Relaxed structures from a DFT study of interstitial H near the interface of HfSiO4 on Si(001)

They can include metastable forms and reference structures, such as a clean host or a free molecule. Learned potentials proposed many of the starting structures, and made any amorphous part.

A periodic cell (H5Hf19O88Si123, net moment 1 μB), relaxed in r2SCAN:
235
Lattice="10.8885 0 0 0 10.8885 0 -1.2979 0.0441 32.6726" pbc="T T T"
O 9.249 1.451 0.12
O 3.526 6.765 0.121
Si 0.279 5.163 0.355
Si 4.811 5.763 0.437
Si 5.6 10.225 0.449
Si 8.101 2.513 0.627
Si 7.425 8.653 0.622
Si 10.341 0.365 0.683
Si 2.311 2.855 0.733
Si 2.481 7.88 0.741
Si 9.349 4.18 1.722
Si 6.473 1.235 1.754
Si 6.444 6.874 1.785
Si 3.867 4.13 1.896
Si 3.809 9.498 1.867
Si 9.171 9.606 1.876
Si 1.046 1.413 2.037
Si 0.966 6.593 2.144
H -0.088 5.657 2.878
Si 7.903 5.507 3.071
Si 2.475 0.011 3.231
Si 5.213 2.685 3.15
Si 10.55 8.263 3.228
Si 7.851 0.051 3.279
Si 10.602 2.851 3.286
Si 5.136 8.157 3.284
Si 2.573 5.42 3.384
Si 6.58 4.101 4.49
Si 9.2 6.854 4.548
Si 3.82 1.395 4.575
Si 9.235 1.438 4.599
Si 6.506 9.548 4.619
Si 1.092 9.56 4.582
Si 1.11 4.112 4.673
Si 3.846 6.837 4.704
Si 10.617 0.052 5.928
Si 7.891 2.785 5.95
Si 5.234 5.435 5.946
Si 10.591 5.51 5.932
Si 5.152 0.034 5.96
Si 2.453 2.715 5.983
Si 2.43 8.206 5.982
Si 7.866 8.179 5.962
Si 1.082 1.37 7.345
Si 6.528 1.406 7.296
Si 3.832 4.1 7.298
Si 9.256 4.135 7.32
Si 1.058 6.845 7.314
Si 6.539 6.811 7.35
Si 3.795 9.568 7.341
Si 9.254 9.562 7.28
Si 7.889 0.028 8.638
Si 2.45 5.475 8.633
Si 2.438 0.024 8.718
Si -0.279 2.758 8.682
Si 5.181 2.756 8.667
Si 7.905 5.468 8.716
Si -0.286 8.213 8.663
Si 5.158 8.187 8.69
Si 3.833 1.408 10.031
Si 9.221 1.383 10.022
Si 1.113 4.125 10.019
Si 3.775 6.824 10.04
Si 9.262 6.861 10.046
Si 6.548 9.559 10.03
Si 6.52 4.102 10.062
Si 1.068 9.534 10.057
Si -0.314 0.015 11.373
Si 5.19 0.044 11.383
Si 7.855 2.709 11.417
Si 2.5 2.789 11.381
Si -0.245 5.498 11.37
Si 5.146 5.479 11.402
Si 2.424 8.172 11.43
Si 7.892 8.199 11.419
Si 1.108 1.387 12.627
Si 9.253 4.124 12.66
Si 3.835 9.565 12.717
Si 6.493 1.363 12.845
Si 3.835 4.129 12.825
Si 1.073 6.813 12.826
Si 6.498 6.84 12.762
Si 9.236 9.567 12.799
Si -0.225 2.764 13.926
Si 2.444 0.049 14.002
Si 7.858 5.409 14.04
Si 5.172 8.253 14.14
Si 5.156 2.753 14.239
Si 2.473 5.482 14.203
Si -0.318 8.183 14.165
Si 7.853 10.872 14.21
Si 9.322 1.458 15.293
Si 1.058 4.044 15.418
Si 9.09 6.831 15.432
Si 1.155 9.575 15.402
Si 3.669 1.387 15.506
Si 3.859 6.879 15.55
Si 6.607 4.082 15.574
Si 6.524 9.503 15.685
Si -0.126 0.204 16.609
Si -0.497 5.309 16.583
Si 5.627 5.882 16.714
Si 8.361 2.975 16.793
Si 2.737 8.533 16.823
Si 4.897 10.796 16.825
Si 2.015 2.453 16.889
Si 7.323 7.552 16.887
O 9.364 4.21 17.251
O 0.901 1.283 17.381
O 3.85 9.645 17.527
H 9.981 10.343 17.623
O 0.323 6.189 17.673
O 5.353 0.825 18.112
O 8.202 2.049 18.098
H 5.254 5.527 18.105
O 2.069 8.216 18.285
O 2.377 2.993 18.372
O 7.625 7.545 18.502
Hf 0.572 7.175 19.313
O 3.14 0.647 19.617
Si 4.772 1.004 19.606
O -0.326 0.458 19.838
O 9.901 8.57 19.774
Hf 3.185 9.42 19.89
Hf 8.826 1.729 19.956
Hf 1.505 2.1 19.973
O 9.801 5.891 20.006
O -0.128 3.265 20.143
O 4.145 7.737 20.09
O 5.078 2.451 20.229
O 4.318 5.05 20.247
O 7.497 0.393 20.301
O 1.932 6.259 20.327
O 1.258 9.223 20.341
O 8.31 3.644 20.448
Hf 8.231 7.295 20.365
Si -0.242 9.849 20.509
O 5.188 10.541 20.472
Si 9.702 4.394 20.718
Si 3.505 6.374 20.735
Si 4.227 3.623 21.004
O 2.687 3.171 21.091
O 7.586 8.993 21.273
Si 6.608 10.367 21.441
O 7.031 6.23 21.655
O 1.374 0.951 21.887
O 9.322 1.666 22.107
O 3.156 9.76 22.053
O -0.639 9.909 22.072
O 9.946 4.735 22.294
O 3.612 6.574 22.316
O 9.282 7.364 22.35
O 4.89 3.885 22.494
O 5.723 9.248 22.608
Si 2.654 0.296 22.713
O 6.903 0.572 22.654
O 3.828 1.349 22.913
Si 8.008 1.672 23.123
Si 9.647 6.037 23.223
Hf 7.333 8.007 23.196
Hf -0.193 0.401 23.315
Hf 6.537 5.046 23.323
Hf 4.117 8.195 23.326
O 7.319 3.112 23.369
O 5.724 6.969 23.903
O 2.066 7.992 24.022
O 8.235 5.9 24.054
O 1.841 10.903 24.103
Hf 4.574 2.677 24.188
O 0.029 6.183 24.187
O 8.894 1 24.354
O 7.829 9.145 24.661
Si 1.332 6.814 24.882
O 5.676 1.302 25.013
O -0.244 10.024 24.956
O 5.609 4.385 25.162
O 2.431 5.659 25.208
O 3.957 9.21 25.168
O 3.008 3.106 25.314
Hf 1.73 9.43 25.724
Hf 8.851 10.324 25.797
Si 2.52 4.377 26.195
O 0.957 7.673 26.204
Si 5.9 1.097 26.577
Si 4.517 9.27 26.693
O 7.435 0.677 26.921
O 1.059 4.25 26.914
O -1.063 1.168 26.957
O 5.648 8.171 27.064
O 5.043 10.735 27.079
Hf 5.701 4.422 27.201
O 1.184 10.602 27.237
O 5.615 2.494 27.302
O 3.576 4.598 27.439
O 8.966 9.168 27.401
O 3.152 9.095 27.53
O 7.619 4.714 27.715
Si 0.196 0.762 27.83
O 1.126 2 28.397
O 5.175 6.143 28.632
Si 5.79 7.649 28.619
Hf 8.395 1.095 28.681
Hf 0.595 4.082 28.762
O 9.562 3.206 28.875
Si 8.459 8.888 28.9
Si 8.645 4.603 28.961
O -0.921 5.613 29.005
O 7.374 7.672 28.997
O 3.536 0.836 29.07
O -0.605 0.297 29.197
O 5.25 3.811 29.544
O 7.824 10.262 29.464
Si 2.304 1.685 29.582
O 1.623 5.711 29.596
O 4.897 8.564 29.589
Hf 3.673 5.038 29.688
Hf 3.335 9.768 29.667
O 7.17 2.078 29.79
O -1.096 8.508 29.811
O 2.4 3.299 29.894
O 1.603 8.749 29.94
O 7.726 4.562 30.309
Hf 0.189 7.014 30.341
Si 6.551 3.411 30.426
O 1.567 0.645 30.601
Hf 0.176 10.084 30.747
O 3.948 5.417 31.576
O -0.915 6.047 31.64
O 3.827 10.242 31.568
H 6.557 8.305 31.924
O 6.115 3.217 31.962
O -1.05 10.785 32.05
O 0.364 8.385 32.068
H 1.759 2.164 32.364
O -0.044 3.929 32.654

A periodic cell (H5Hf19O88Si123, net moment 1 μB), relaxed in r2SCAN:
235
Lattice="10.8885 0 0 0 10.8885 0 -1.2979 0.0441 32.6726" pbc="T T T"
O 9.163 1.248 0.045
O 3.592 6.8 0.062
Si 0.449 5.111 0.326
Si 4.819 5.758 0.436
Si 5.613 10.252 0.446
Si 8.125 2.413 0.555
Si 7.419 8.659 0.633
Si 10.34 0.286 0.666
Si 2.413 2.826 0.73
Si 2.543 7.911 0.702
Si 9.615 3.956 1.489
Si 6.485 1.245 1.767
Si 6.368 6.933 1.809
Si 3.807 9.543 1.84
Si 3.874 4.145 1.936
Si 9.188 9.539 1.894
Si 1.036 1.418 1.987
Si 1.099 6.671 2.009
H 8.713 5.045 2.202
Si 5.199 2.675 3.173
Si 10.549 8.12 3.198
Si 2.437 10.887 3.2
Si 7.854 0.02 3.276
Si 10.622 2.818 3.283
Si 5.068 8.192 3.294
Si 2.506 5.43 3.38
Si 7.591 5.716 3.361
Si 1.058 9.51 4.546
Si 3.781 1.378 4.57
Si 9.216 1.432 4.59
Si 6.489 4.068 4.587
Si 9.178 6.863 4.632
Si 6.485 9.543 4.625
Si 1.077 4.112 4.684
Si 3.801 6.834 4.708
Si 10.595 0.029 5.905
Si 5.126 0.032 5.961
Si 2.43 2.714 5.984
Si 7.878 2.767 5.97
Si 5.165 5.433 5.991
Si 10.56 5.483 5.97
Si 2.398 8.203 5.987
Si 7.846 8.206 6.006
Si 1.056 1.355 7.329
Si 6.494 1.403 7.307
Si 3.773 4.102 7.336
Si 1.026 6.847 7.326
Si 3.769 9.564 7.344
Si 9.23 9.588 7.308
Si 9.227 4.117 7.351
Si 6.511 6.808 7.36
Si 2.413 0.023 8.717
Si 7.857 0.041 8.661
Si -0.3 2.738 8.691
Si 5.149 2.758 8.678
Si 2.4 5.478 8.662
Si 7.873 5.465 8.73
Si -0.317 8.217 8.674
Si 5.13 8.185 8.698
Si 3.805 1.405 10.037
Si 9.195 1.385 10.041
Si 1.075 4.117 10.038
Si 6.52 9.557 10.041
Si 6.49 4.1 10.075
Si 3.748 6.823 10.05
Si 9.234 6.86 10.054
Si 1.045 9.534 10.063
Si 5.164 0.043 11.392
Si 7.83 2.713 11.432
Si 2.476 2.787 11.391
Si -0.279 5.495 11.383
Si 5.12 5.479 11.412
Si 2.401 8.174 11.438
Si 7.867 8.198 11.428
Si -0.337 10.901 11.382
Si 1.085 1.386 12.635
Si 9.223 4.127 12.677
Si 3.811 9.564 12.726
Si 3.812 4.128 12.833
Si 1.05 6.812 12.831
Si 6.475 6.838 12.771
Si 9.214 9.565 12.807
Si 6.469 1.362 12.853
Si -0.247 2.764 13.933
Si 2.421 0.049 14.01
Si 7.832 5.41 14.054
Si 5.151 8.254 14.146
Si 5.136 2.754 14.248
Si 2.451 5.482 14.209
Si -0.339 8.182 14.172
Si 7.833 10.873 14.216
Si 9.302 1.458 15.299
Si 1.039 4.043 15.423
Si 9.071 6.831 15.44
Si 1.134 9.573 15.411
Si 3.651 1.385 15.509
Si 6.584 4.082 15.587
Si 3.841 6.878 15.553
Si 6.507 9.501 15.689
Si -0.145 0.206 16.616
Si -0.513 5.31 16.588
Si 5.607 5.885 16.723
Si 8.344 2.976 16.8
Si 2.723 8.534 16.824
Si 4.884 10.796 16.825
Si 2.001 2.452 16.89
Si 7.306 7.552 16.893
O 9.346 4.212 17.257
O 0.885 1.284 17.383
O 3.836 9.646 17.529
H 9.962 10.349 17.632
O 0.313 6.189 17.674
O 5.348 0.824 18.11
O 8.193 2.047 18.103
H 5.232 5.535 18.115
O 2.063 8.213 18.288
O 2.372 2.989 18.371
O 7.617 7.545 18.506
Hf 0.573 7.168 19.316
O 3.143 0.645 19.62
Si 4.775 1.002 19.607
O -0.318 0.454 19.839
O 9.905 8.567 19.772
Hf 3.186 9.417 19.888
Hf 8.832 1.725 19.956
Hf 1.509 2.1 19.977
O 9.803 5.887 20.008
O -0.125 3.264 20.144
O 4.147 7.733 20.085
O 5.084 2.449 20.229
O 4.327 5.047 20.247
O 7.506 0.386 20.299
O 1.937 6.25 20.324
O 1.263 9.216 20.348
Hf 8.235 7.292 20.365
O 8.313 3.64 20.452
Si -0.237 9.845 20.509
O 5.196 10.539 20.47
Si 9.705 4.39 20.722
Si 3.509 6.37 20.732
Si 4.234 3.62 21.006
O 2.693 3.171 21.091
O 7.595 8.989 21.273
Si 6.616 10.364 21.439
O 7.039 6.227 21.655
O 1.384 0.95 21.886
O 9.332 1.665 22.104
O 3.166 9.76 22.05
O -0.634 9.908 22.072
O 9.953 4.732 22.296
O 3.618 6.571 22.313
O 9.29 7.362 22.349
O 4.899 3.882 22.496
O 5.732 9.246 22.605
Si 2.667 0.296 22.71
O 6.913 0.57 22.651
O 3.839 1.352 22.908
Si 8.019 1.67 23.119
Si 9.657 6.036 23.224
Hf 7.342 8.004 23.195
Hf -0.18 0.399 23.312
Hf 6.547 5.041 23.324
Hf 4.128 8.192 23.32
O 7.33 3.108 23.369
O 5.732 6.965 23.9
O 2.079 7.992 24.018
O 8.245 5.899 24.055
O 1.857 10.903 24.101
Hf 4.584 2.674 24.191
O 0.041 6.184 24.185
O 8.907 0.998 24.348
O 7.839 9.142 24.659
Si 1.345 6.815 24.88
O -0.227 10.02 24.949
O 5.681 1.29 25.007
O 5.623 4.382 25.16
O 2.446 5.661 25.204
O 3.979 9.209 25.162
O 3.021 3.108 25.317
Hf 1.753 9.43 25.718
Hf 8.869 10.321 25.786
Si 2.537 4.383 26.197
O 0.973 7.676 26.202
Si 5.919 1.091 26.571
Si 4.542 9.261 26.685
O 7.458 0.681 26.906
O -1.036 1.173 26.94
O 1.077 4.261 26.918
O 5.669 8.157 27.055
O 5.076 10.722 27.082
Hf 5.716 4.418 27.202
O 1.224 10.626 27.214
O 5.627 2.489 27.288
O 3.596 4.607 27.436
O 8.991 9.17 27.39
O 3.177 9.092 27.523
O 7.637 4.71 27.715
Si 0.227 0.775 27.812
O 1.153 2.013 28.389
O 5.198 6.145 28.643
Si 5.819 7.648 28.614
Hf 8.427 1.091 28.661
Hf 0.617 4.089 28.767
O 9.586 3.203 28.872
Si 8.489 8.887 28.89
Si 8.666 4.599 28.959
O -0.901 5.61 29.008
O 7.404 7.671 28.987
O 3.558 0.848 29.062
O -0.571 0.3 29.176
O 5.267 3.807 29.521
O 7.857 10.262 29.455
Si 2.327 1.697 29.576
O 1.656 5.723 29.588
O 4.938 8.575 29.582
Hf 3.696 5.043 29.696
Hf 3.377 9.779 29.653
O 7.187 2.073 29.75
O -1.063 8.507 29.794
O 2.425 3.309 29.892
O 1.643 8.772 29.903
O 7.743 4.548 30.307
Hf 0.225 7.024 30.334
Si 6.566 3.397 30.398
O 1.585 0.676 30.604
Hf 0.22 10.092 30.723
O 3.988 5.374 31.594
O -0.863 6.042 31.641
O 3.852 10.259 31.561
O 6.122 3.16 31.927
H 6.534 8.263 31.945
O 0.42 8.398 32.021
O -1.008 10.737 32.052
H 1.922 2.076 32.45
O 0.214 3.97 32.543

A periodic cell (H5Hf19O88Si123, net moment 1 μB), relaxed in r2SCAN:
235
Lattice="10.8885 0 0 0 10.8885 0 -1.2979 0.0441 32.6726" pbc="T T T"
O 3.591 6.839 0.058
O 9.279 1.513 0.209
O 1.118 3.925 0.152
H 8.104 5.492 0.178
Si 0.231 5.274 0.438
Si 4.829 5.801 0.435
Si 5.633 10.273 0.461
Si 8.056 2.539 0.563
Si 10.355 0.382 0.703
Si 2.552 7.945 0.726
Si 7.42 8.665 0.651
Si 2.25 2.909 0.782
Si 8.91 4.664 1.144
Si 6.492 1.27 1.783
Si 6.409 6.92 1.847
Si 3.842 4.175 1.901
Si 3.841 9.55 1.863
Si 9.191 9.591 1.883
Si 1.055 1.404 2.076
Si 1.102 6.745 2.063
Si 7.875 5.534 3.104
Si 5.186 2.707 3.156
Si 10.565 8.196 3.226
Si 7.853 0.034 3.29
Si 5.091 8.187 3.317
Si 2.482 10.884 3.258
Si 10.644 2.743 3.429
Si 2.505 5.449 3.388
Si 6.576 4.094 4.499
Si 3.814 1.401 4.591
Si 9.205 6.834 4.573
Si 1.083 9.531 4.591
Si 6.498 9.548 4.64
Si 9.206 1.395 4.66
Si 1.095 4.126 4.714
Si 3.812 6.836 4.722
Si 5.151 0.041 5.981
Si 10.619 0.017 5.96
Si 2.459 2.72 6.007
Si 7.872 2.779 5.978
Si 5.228 5.437 5.95
Si 10.577 5.505 5.979
Si 2.419 8.202 6.014
Si 7.867 8.175 5.976
Si 6.519 1.403 7.328
Si 3.838 4.105 7.32
Si 9.241 4.125 7.349
Si 1.053 6.843 7.348
Si 9.251 9.543 7.313
Si 1.078 1.367 7.354
Si 6.533 6.808 7.359
Si 3.791 9.572 7.358
Si 2.435 0.025 8.735
Si 7.886 0.021 8.659
Si -0.284 2.749 8.699
Si 5.177 2.756 8.695
Si 2.45 5.472 8.656
Si 7.893 5.466 8.736
Si -0.292 8.201 8.698
Si 5.155 8.187 8.703
Si 9.219 1.377 10.041
Si 1.11 4.119 10.035
Si 6.544 9.554 10.049
Si 3.827 1.406 10.052
Si 6.515 4.101 10.086
Si 3.775 6.824 10.057
Si 9.253 6.851 10.071
Si 1.066 9.534 10.076
Si 5.188 0.041 11.4
Si 7.854 2.706 11.434
Si 2.496 2.786 11.401
Si -0.248 5.49 11.388
Si 5.143 5.479 11.423
Si 2.424 8.172 11.445
Si 7.887 8.196 11.439
Si -0.316 10.901 11.392
Si 1.106 1.384 12.644
Si 9.251 4.118 12.678
Si 3.834 9.561 12.733
Si 3.832 4.128 12.841
Si 1.072 6.81 12.839
Si 6.496 6.837 12.781
Si 9.234 9.564 12.815
Si 6.491 1.36 12.86
Si -0.226 2.76 13.942
Si 2.443 0.046 14.016
Si 7.857 5.405 14.055
Si 2.471 5.481 14.218
Si -0.318 8.18 14.178
Si 5.171 8.25 14.156
Si 7.853 10.87 14.225
Si 5.156 2.752 14.253
Si 9.322 1.455 15.307
Si 1.058 4.041 15.43
Si 9.091 6.827 15.444
Si 1.155 9.572 15.415
Si 3.67 1.384 15.515
Si 6.606 4.08 15.588
Si 3.859 6.876 15.564
Si 6.526 9.5 15.697
Si -0.125 0.201 16.621
Si -0.495 5.307 16.595
Si 5.627 5.88 16.727
Si 8.361 2.974 16.806
Si 2.74 8.532 16.833
Si 4.901 10.794 16.833
Si 2.019 2.45 16.897
Si 7.324 7.549 16.896
O 9.364 4.21 17.263
O 0.903 1.282 17.388
O 3.853 9.644 17.534
H 9.983 10.341 17.635
O 0.33 6.187 17.68
O 5.361 0.825 18.117
O 8.205 2.045 18.107
H 5.256 5.526 18.119
O 2.073 8.215 18.294
O 2.387 2.989 18.377
O 7.631 7.541 18.508
Hf 0.583 7.169 19.323
O 3.152 0.645 19.624
Si 4.784 1.002 19.613
O -0.312 0.453 19.841
O 9.913 8.566 19.776
Hf 3.196 9.418 19.901
Hf 8.84 1.724 19.962
Hf 1.518 2.099 19.981
O 9.813 5.886 20.011
O -0.115 3.263 20.148
O 4.157 7.733 20.087
O 5.092 2.449 20.237
O 7.513 0.386 20.302
O 4.336 5.046 20.256
O 1.948 6.252 20.331
Hf 8.242 7.289 20.371
O 1.271 9.216 20.354
O 8.323 3.64 20.455
Si -0.23 9.845 20.513
O 5.203 10.538 20.476
Si 9.714 4.389 20.726
Si 3.52 6.372 20.738
Si 4.241 3.619 21.015
O 2.699 3.173 21.095
O 7.598 8.987 21.275
Si 6.624 10.363 21.444
O 7.043 6.227 21.66
O 1.39 0.949 21.886
O 9.34 1.665 22.108
O 3.176 9.764 22.056
O -0.629 9.907 22.075
O 9.963 4.732 22.3
O 3.628 6.577 22.317
O 9.295 7.36 22.349
O 4.903 3.88 22.506
O 5.739 9.246 22.613
Si 2.674 0.301 22.713
O 6.922 0.569 22.654
O 3.839 1.362 22.912
Si 8.027 1.668 23.124
Si 9.661 6.036 23.226
Hf 7.345 7.999 23.197
Hf -0.173 0.397 23.316
Hf 6.552 5.036 23.333
Hf 4.136 8.193 23.333
O 7.344 3.109 23.375
O 5.737 6.966 23.908
O 2.083 7.998 24.017
O 8.25 5.899 24.058
O 1.862 10.905 24.102
Hf 4.578 2.679 24.207
O 0.041 6.192 24.189
O 8.914 0.99 24.35
O 7.849 9.13 24.664
Si 1.347 6.823 24.88
O 5.675 1.278 24.998
O -0.22 10.013 24.95
O 5.623 4.387 25.16
O 2.444 5.664 25.197
O 3.98 9.207 25.18
O 3.012 3.113 25.331
Hf 1.763 9.434 25.719
Hf 8.877 10.311 25.787
Si 2.529 4.395 26.201
O 0.981 7.681 26.206
Si 5.92 1.092 26.563
Si 4.541 9.27 26.706
O 7.461 0.678 26.891
O -1.023 1.175 26.931
O 1.068 4.283 26.924
O 5.676 8.174 27.075
O 5.07 10.735 27.094
Hf 5.709 4.427 27.213
O 1.26 10.667 27.188
O 5.615 2.499 27.255
O 3.589 4.633 27.436
O 8.998 9.177 27.406
O 3.178 9.095 27.545
Si 0.246 0.788 27.802
O 7.624 4.713 27.755
O 1.151 2.031 28.4
Hf 8.445 1.081 28.638
Si 5.821 7.666 28.635
O 5.191 6.167 28.66
Hf 0.606 4.108 28.773
O 9.582 3.192 28.884
Si 8.495 8.893 28.908
Si 8.648 4.577 29.002
O 7.406 7.68 29.006
O 3.545 0.864 29.086
O -0.924 5.597 29.072
O -0.548 0.288 29.158
O 5.239 3.813 29.474
O 7.868 10.271 29.467
Si 2.317 1.72 29.597
O 1.644 5.744 29.6
O 4.941 8.597 29.601
O 7.146 2.051 29.652
Hf 3.685 5.072 29.696
Hf 3.375 9.795 29.675
O -1.063 8.52 29.823
O 2.41 3.335 29.903
O 1.633 8.806 29.935
O 7.712 4.478 30.342
Si 6.513 3.338 30.354
Hf 0.229 7.055 30.378
O 1.574 0.712 30.638
Hf 0.202 10.136 30.758
O 3.989 5.406 31.592
O 3.851 10.277 31.583
O -0.845 6.114 31.702
O 6.002 2.978 31.832
H 6.53 8.286 31.956
O -1.059 10.843 32.04
O 0.414 8.468 32.066
H 1.629 2.265 32.337

A periodic cell (H5Hf19O88Si123, charge +1), relaxed in r2SCAN:
235
Lattice="10.8885 0 0 0 10.8885 0 -1.2979 0.0441 32.6726" pbc="T T T"
O 9.217 1.359 0.108
O 3.592 6.801 0.077
Si 0.402 5.186 0.362
Si 4.817 5.75 0.413
Si 5.608 10.236 0.42
Si 8.07 2.433 0.574
Si 7.433 8.659 0.61
Si 10.352 0.313 0.673
Si 2.363 2.836 0.737
Si 2.545 7.922 0.693
Si 9.554 3.972 1.547
Si 6.464 1.219 1.761
Si 6.391 6.92 1.779
Si 3.823 9.533 1.837
Si 3.864 4.144 1.913
Si 9.187 9.555 1.88
Si 1.044 1.408 2.018
Si 1.109 6.705 2.032
H 8.739 5.182 2.137
Si 5.184 2.666 3.151
Si 10.557 8.154 3.202
Si 2.456 10.88 3.221
Si 7.854 0.018 3.272
Si 10.618 2.813 3.326
Si 7.669 5.678 3.312
Si 5.089 8.182 3.297
Si 2.512 5.427 3.374
Si 3.793 1.377 4.58
Si 9.214 1.41 4.606
Si 6.524 4.031 4.551
Si 9.216 6.864 4.631
Si 1.074 9.513 4.562
Si 6.492 9.544 4.627
Si 1.093 4.118 4.695
Si 3.81 6.828 4.701
Si 10.61 0.024 5.919
Si 5.136 0.028 5.969
Si 2.44 2.709 5.991
Si 7.891 2.754 5.984
Si 5.197 5.439 5.967
Si 10.578 5.479 5.987
Si 2.414 8.197 5.994
Si 7.845 8.199 6.002
Si 1.07 1.351 7.341
Si 6.508 1.389 7.317
Si 3.811 4.088 7.319
Si 1.049 6.841 7.337
Si 9.251 9.567 7.306
Si 9.239 4.112 7.358
Si 6.526 6.8 7.366
Si 3.783 9.557 7.35
Si 2.427 0.014 8.724
Si 7.875 0.021 8.66
Si -0.286 2.732 8.698
Si 5.168 2.748 8.683
Si 2.435 5.467 8.654
Si 7.887 5.457 8.736
Si -0.299 8.205 8.683
Si 5.143 8.178 8.704
Si 3.818 1.398 10.042
Si 9.209 1.372 10.041
Si 1.1 4.109 10.033
Si 6.535 9.547 10.045
Si 6.503 4.092 10.08
Si 3.764 6.815 10.055
Si 9.248 6.852 10.06
Si 1.059 9.528 10.07
Si 5.177 0.035 11.393
Si 7.843 2.701 11.431
Si 2.489 2.779 11.394
Si -0.258 5.486 11.38
Si 5.133 5.471 11.417
Si 2.413 8.165 11.441
Si 7.88 8.189 11.433
Si -0.324 10.893 11.387
Si 1.097 1.379 12.637
Si 9.24 4.116 12.671
Si 3.824 9.556 12.727
Si 3.824 4.121 12.836
Si 1.063 6.803 12.833
Si 6.487 6.83 12.774
Si 9.225 9.557 12.81
Si 6.481 1.354 12.855
Si -0.235 2.757 13.934
Si 2.433 0.041 14.01
Si 7.846 5.401 14.05
Si 5.162 8.245 14.149
Si 5.147 2.745 14.248
Si 2.462 5.475 14.212
Si -0.328 8.173 14.172
Si 7.843 10.864 14.217
Si 9.311 1.451 15.298
Si 1.047 4.037 15.423
Si 9.08 6.823 15.437
Si 1.143 9.565 15.407
Si 3.66 1.38 15.509
Si 6.596 4.075 15.583
Si 3.85 6.872 15.556
Si 6.516 9.496 15.689
Si -0.138 0.196 16.612
Si -0.505 5.305 16.59
Si 5.616 5.876 16.721
Si 8.352 2.97 16.799
Si 2.729 8.528 16.827
Si 4.891 10.79 16.826
Si 2.006 2.445 16.89
Si 7.314 7.546 16.89
O 9.355 4.205 17.253
O 0.893 1.275 17.372
O 3.844 9.64 17.521
H 9.969 10.336 17.626
O 0.32 6.188 17.67
O 5.351 0.819 18.108
O 8.195 2.039 18.097
H 5.244 5.52 18.112
O 2.063 8.213 18.286
O 2.372 2.986 18.368
O 7.622 7.542 18.5
Hf 0.571 7.169 19.317
O 3.14 0.644 19.615
Si 4.773 1.001 19.605
O -0.323 0.454 19.836
O 9.9 8.568 19.77
Hf 3.183 9.418 19.896
Hf 8.827 1.725 19.956
Hf 1.506 2.101 19.979
O 9.801 5.888 20.004
O -0.128 3.263 20.141
O 4.145 7.735 20.083
O 5.081 2.45 20.223
O 4.323 5.049 20.24
O 7.5 0.388 20.301
O 1.934 6.252 20.323
O 1.257 9.215 20.346
O 8.31 3.64 20.447
Hf 8.234 7.294 20.363
Si -0.242 9.846 20.507
O 5.19 10.538 20.471
Si 9.702 4.39 20.718
Si 3.507 6.371 20.729
Si 4.231 3.623 20.997
O 2.691 3.172 21.089
O 7.588 8.989 21.272
Si 6.61 10.363 21.439
O 7.035 6.228 21.652
O 1.378 0.951 21.883
O 9.324 1.667 22.105
O 3.159 9.758 22.051
O -0.639 9.91 22.07
O 9.948 4.732 22.293
O 3.614 6.571 22.31
O 9.286 7.362 22.348
O 4.895 3.885 22.488
O 5.726 9.244 22.606
Si 2.659 0.295 22.708
O 6.904 0.568 22.653
O 3.833 1.349 22.905
Si 8.008 1.67 23.118
Si 9.653 6.035 23.221
Hf 7.336 8.003 23.192
Hf -0.19 0.405 23.306
Hf 6.545 5.044 23.311
Hf 4.123 8.189 23.32
O 7.317 3.107 23.368
O 5.728 6.963 23.899
O 2.068 7.996 24.016
O 8.239 5.899 24.051
O 1.846 10.906 24.098
Hf 4.58 2.675 24.175
O 0.036 6.18 24.186
O 8.896 0.997 24.348
O 7.828 9.137 24.663
Si 1.338 6.816 24.878
O 5.675 1.3 25.009
O -0.235 10.024 24.951
O 5.618 4.384 25.159
O 2.446 5.668 25.205
O 3.962 9.212 25.163
O 3.021 3.111 25.313
Hf 1.732 9.434 25.706
Hf 8.856 10.321 25.78
Si 2.534 4.385 26.187
O 0.965 7.677 26.201
Si 5.909 1.097 26.57
Si 4.532 9.27 26.681
O 7.445 0.675 26.909
O -1.051 1.181 26.939
O 1.072 4.265 26.909
O 5.662 8.171 27.059
O 5.056 10.734 27.082
Hf 5.715 4.422 27.183
O 1.209 10.615 27.228
O 5.638 2.495 27.301
O 3.59 4.603 27.437
O 8.98 9.179 27.396
O 3.174 9.092 27.532
O 7.629 4.723 27.723
Si 0.213 0.775 27.805
O 1.14 2.013 28.382
O 5.19 6.147 28.635
Si 5.806 7.653 28.613
Hf 8.41 1.099 28.657
Hf 0.607 4.092 28.752
O 9.576 3.217 28.872
Si 8.47 8.898 28.891
Si 8.655 4.61 28.965
O -0.912 5.623 29.023
O 7.389 7.68 28.997
O 3.545 0.846 29.063
O -0.589 0.311 29.176
O 5.256 3.807 29.535
O 7.843 10.273 29.463
Si 2.313 1.698 29.567
O 1.643 5.725 29.591
O 4.917 8.568 29.59
Hf 3.353 9.77 29.619
Hf 3.69 5.043 29.667
O 7.188 2.074 29.783
O -1.083 8.517 29.803
O 2.409 3.311 29.886
O 1.612 8.768 29.894
O 7.735 4.557 30.318
Hf 0.21 7.033 30.315
Si 6.559 3.405 30.403
O 1.571 0.679 30.601
Hf 0.201 10.103 30.712
O 3.984 5.38 31.579
O 3.832 10.25 31.551
O -0.879 6.075 31.662
O 6.109 3.185 31.941
H 6.551 8.252 31.927
O 0.418 8.415 32.027
O -1.022 10.764 32.051
H 1.821 2.116 32.398
O 0.074 3.96 32.636
